- interstitially incorporated O close to where the SiO₂ film meets the Si(001) substrate in model 2, 0.1 Å into the Si from interface 1, bonded to 2 Si at charge 0: TASK (remark: one site in one model; shallow levels aren't counted) single stable charge state over the full range of EF in the Si gap 0.00 e
- O vacancy with added 2 F near the interface of HfO2/SiO2 on Si(001) (model 2), 0.0 Å beneath the top (001) surface of Si in contact with SiO₂, interface 1: HSE06 hybrid DFT (remark: one site in one model; shallow levels aren't counted) single stable charge state over the full range of EF in the Si gap 0.00 e